Heusler Co2ZrSn (space group Fm-3m) was studied in DFT (PBEsol), where its mass density equals 9.12 g/cm³, its energy above the lowest-energy combination of other phases equals 11 meV/atom and its Fermi-level density of states equals 0.23 per eV per atom. Experimentally, it has a density of 8.99 g/cm³ (AlCu2Mn type, X-ray density).